Calculated properties

crystal; space group; system; theory; remark; result
F⁻ formation from gaseous SiHF2I by electron-induced ion-pair dissociation, leaving SiHFI⁺; -; -; B2GP-PLYP-D3(BJ)//ωB97X-D3(BJ); not checked against measurements; thermochemical onset at 0 K 10.93 eV
Al(N(CH3)2)2Cl(ads) on Al3Ti(110) (Al termination); -; -; detailed balance with unit sticking on r2SCAN+rVV10//rev-vdW-DF2; the same calculation in rev-vdW-DF2 missed its lab check on binding energies; "log10 of the thermal desorption rate constant k_des in s⁻¹ at 200 °C -11.3; log10 of the thermal desorption rate constant k_des in s⁻¹ at 300 °C -5.9; log10 of the thermal desorption rate constant k_des in s⁻¹ at 400 °C -2.1"
lone cobalt adatom on a pseudomorphic Ni monolayer film on Ru(0001); -; -; PBEsol; the added element's arrangement is assumed; "nearest-neighbour distance to Ni at the saddle point for the most facile hop 2.16 Å; height h at the TS of the most favorable hop, above the top atom of the clean surface 1.45 Å; Bader charge at the transition state for the most favourable hop 0.12 e; unsigned Hirshfeld spin moment of the adatom in the transition state for the easiest hop 2.17 Bohr magnetons"
gaseous AlH(OMe)2; -; name: hydridodimethoxoaluminium; ωB97M-V//ωB97X-D3(BJ); "not checked against measurements; the ion is at best metastable"; "electron affinity (adiabatic) -0.11 eV; vertical photodetachment energy of the anion 0.86 eV"
SiMe3Cl adsorbed on bare Ni(111); -; coverage 1.20 per nm², intact; r2SCAN+rVV10; -; "adsorbate net charge from Bader analysis 0.00 e; ΔΦ_ads -1.36 eV; modulus of the adsorbate's Hirshfeld-projected spin magnetic moment 0.02 Bohr magnetons"
gaseous SiF4(PMe3); -; name: tetrafluoro(trimethylphosphine)silicon; PBE0-D3(BJ)//ωB97X-D3(BJ); not checked against measurements; "ionization energy without geometry relaxation 9.77 eV; adiabatic IE to a weakly bound cationic complex of fragments 7.76 eV"
amorphous oxide of In and Zn in the atomic ratio 1:3; -; O atom (bonded to 4 Zn at 1.94 to 2.22 Å), pristine structure from quench run 2; HSE06 on r2SCAN geometries; "such values missed their lab check; a learned potential made the glass"; ¹⁷O NMR quadrupolar coupling parameter C_Q 3.13 MHz
gas-phase DEA reaction LaOF + e⁻ → LaO + F⁻; -; -; PBE0-D3(BJ)//ωB97X-D3(BJ); not checked against measurements; thermochemical onset at 0 K 2.79 eV
polar orthorhombic (Pca21) ZrO2 with Mn on 3.12% of the cation sites and compensating vacancies on 1.56% of the O sites; -; stress-free, one quasi-random Zr31MnO63 cell, uniform polarization reversal through the tetragonal structure; r2SCAN+rVV10; -; "V/N_cation at the transition state 33.92 Å³; calculated bandgap energy (at the transition state) 2.33 eV"
SnCl3(H2O)3⁺ (aq); -; geometry: distorted octahedral, multiplicity: 1; ωB97M-V/SMD//B3LYP-D4 with no outer waters; -; "HOMO energy level (E_HOMO) -11.252 eV; ε_LUMO (orbital may be diffuse) -0.974 eV; solvation energy ΔE_solv in implicit solvent -370.1 kJ mol⁻¹; molecular dipole moment referenced to the center of mass 15.48 D"
gaseous Ir(OH)⁻; -; quartet, anion of: hydroxoiridium; ωB97X-D3(BJ); a ground state's spin is unsure; zero-point vibrational energy 0.309 eV
single Co adatom at a close-packed step on the Cu(100) surface; -; -; transition-state theory on PBEsol with r2SCAN+rVV10's prefactor; the same calculation in r2SCAN+rVV10 missed its lab check on barriers; "jump rate per path over the step edge to the lower terrace at 25 °C 6.1e-08 s⁻¹; jump rate per path over the step edge to the lower terrace at 100 °C 0.00059 s⁻¹; jump rate per path over the step edge to the lower terrace at 250 °C 21 s⁻¹; jump rate per path over the step edge to the lower terrace at 400 °C 6800 s⁻¹"
tetragonal CaNi2Ge2; #139; crystal structure from r2SCAN; r2SCAN + SOC; -; "ρ₀λ product along a (constant mean free path approximation) 9.08 ×10⁻¹⁶ Ω m²; ρλ along the c axis at constant λ 11.8 ×10⁻¹⁶ Ω m²; ρ×λ figure of merit (constant mean free path, from the isotropic average of the conductivity tensor) 9.84 ×10⁻¹⁶ Ω m²"
second intermediate of Ge-O bond breaking in the aqueous etching of GeO2 by HF (modeled with the GeF3-OGe(OH)3 cluster); -; "3 further explicit waters, etchant at 1 mol/L, associative path; at this point: adduct"; B3LYP-D4/C-PCM; -; Ge–O distance to the leaving group 1.835 Å
amorphous HfO2 with 6.7 OH per nm²; -; "reaction O-H* + HfCp(NMe2)3 → O-Hf(C5H5)(NMe2)2* + HNMe2 (HfCp(NMe2)3 = (cyclopentadienyl)tris(dimethylamido)hafnium) at a full inhibitor layer of butanethiol (bound by BuSH + OH* → C4H9S* + H2O; 3.3 per nm²), less one molecule per cell,, 1.19 nm² cell"; r2SCAN+rVV10; "not checked against measurements; an unconfirmed saddle; one patch of a glass that a learned potential made"; "transition-state energy relative to the separated reactants -0.68 eV; energy barrier with respect to the adsorbed state 0.10 eV; shift of the transition-state energy by the inhibitor, inhibited less uninhibited surface, each at its best site 1.05 eV"
Si-N acid hydrolysis step in wet etching of H-rich nitride or polysilazane by aqueous H3O⁺ (cluster model SiH2(NH2)-NHSiH3); -; 1 M etchant, 3 more waters treated explicitly, associative channel; PBE0-D3(BJ)/SMD//B3LYP-D4; "this method missed its lab check; in ωB97M-V/SMD it lies below a neighboring minimum, so is no barrier from that side"; Gibbs energy ΔG of transition state 2 (transfer of hydrogen) relative to the infinitely separated reactants at 25 °C -15.8 kJ mol⁻¹
rhombohedral ZnInGaO4; #160; As(In), ordered approximant, 1e20 defects/cc, each with charge +2, excl. free-carrier scattering, directional avg.; HSE06 (partly with r2SCAN force constants) + T-matrix and Boltzmann transport; "the same calculation in r2SCAN missed its lab check on dopants that give free carriers; the defect's scattering is probably a little low; the real, disordered material conducts heat much less well; probably a little high, from the phonon mesh"; "drop in κ_lat at T = 300 K 14 %; added lattice thermal resistivity Δ(1/κ_L) at 300 K 6.7 m K/kW"
β-Ga2O3 (C2/m) with Ge on 8.33% of the Ga sites (3.2×10²¹ cm⁻³); -; periodic array of neutral dopants, site beside 4 O, at the undoped r2SCAN lattice, site symmetry m, no spin-orbit coupling; HSE06 on r2SCAN geometries; "not checked against measurements; another form is close in energy, and other methods may prefer it"; "Fermi level position above the conduction band edge of the undoped host in the rigid-band approximation (RBA) at the same electron count 1.933 eV; N(E_F) of the undoped host with rigid bands filled to the same electron concentration 3.4e+21 per eV per cm³"
Si(001)–SiO2 interface model 2; -; "Si atom (bonded to 1 O at 1.61 Å, 1 Cl at 2.26 Å and 2 Si at 2.39 to 2.40 Å; bonded to the added Cl; 1.5 Å into the Si from the interface) at a regular Si-Si bond with added Cl (charge +1; 1.5 Å into the Si from the interface) in a stack"; PBEsol ΔSCF on HSE06 geometries; "atoms' shifts narrowly missed their lab check; one small model of the interface; the named bond stays whole, and another breaks; the frozen core made Si's shifts 12% too large in test molecules"; "binding-energy shift of the Si 2p photoemission line from its mean position in the defect-free Si interior 2.17 eV; silicon 2p chemical shift excluding final-state screening, referred to the average photoemission line inside the Si without the defect 1.79 eV; Si 2p XPS shift, screening part (ref. average peak position inside defect-free silicon) 0.38 eV"
wurtzite GaN; -; Rh(Ga), total magnetization (μB): 1 for q = +1, 2 for q = 0; HSE06; "from an extrapolated curve; such barriers missed their lab check, and real ones can be far lower"; "ΔE_b for electron capture, q = +1 (classical, from potential energy curves along the configuration coordinate) 0.54 eV; height of the crossing point above the initial-state minimum in the configuration coordinate diagram, hole capture at q = 0 0.33 eV"
an isolated pair of neutral C and Sr atoms; -; lowest electronic state found, spin-unrestricted; scalar-relativistic r2SCAN; spin-contaminated, so the true ground state's may differ; net number of unpaired spins at a separation of 0.4 Å 0.00
α-cristobalite SiO2(101) with 4.9 Cl per nm²; -; recoil ejection of O from the surface, kick along the outward normal to the O atom, which has 2 O-Si bonds to the surface and lies 1.87 Å below the highest atom, 1.63 nm² cell at 0 K; r²SCAN; not checked against measurements; energy required to fully detach neutral O without re-optimisation of any atomic positions 9.39 eV
4H-SiC; #186; O(C)-C(Si) complex, lowest formation energy configuration for each q; DD-r2SCAN; not checked against measurements; "lowest diagonal component of the elastic dipole tensor in its principal axes, for charge state +1 and a Fermi level at the valence band edge (positive if it swells the crystal) -23.2 eV; middle eigenvalue of the elastic dipole tensor, charge state +1, E_F at the valence band maximum (positive for lattice expansion) -17.3 eV; elastic dipole tensor, max. principal value (q = +1, E_F at VBM, > 0 for expansion) 5.5 eV"
reaction SiH4* + Br* → SiH3* + HBr* on Mo(110) precovered with 3.6 Br per nm²; -; cell cross-section 1.12 nm^2; r2SCAN+rVV10//rev-vdW-DF2; "not checked against measurements; an adsorbed state may be short-lived; it may split as it lands"; reaction energy with each species adsorbed separately 1.97 eV